Simulation summary

We ran PBE0-D3(BJ) on the gas-phase reaction Al(iPr-amd)(CH3)2 → Al(CH3CH(CH3)NC(CH2)NCH(CH3)CH3)(CH3) + CH4 (iPr-amd: N,N'-diisopropylacetamidinate) (remark: the same calculation in ωB97M-V missed its lab check on main-group barriers) and found that its activation entropy at 298 K and 1 bar (one step) is -33 J/(mol K).
We ran optB88-vdW on rev-vdW-DF2 geometries on an ordered monolayer of the phosphonic acid C10H6F17O3P (R-PO(OH)2 → RPO3H* + ½ H2, R = 1H,1H,2H,2H-perfluorodecyl) on pristine Cu(110) (2.79 molecules per nm², 1 per cell) (remark: not checked against measurements; noisy by about 0.05 eV) and found that its work function of the uncoated surface is 4.76 eV.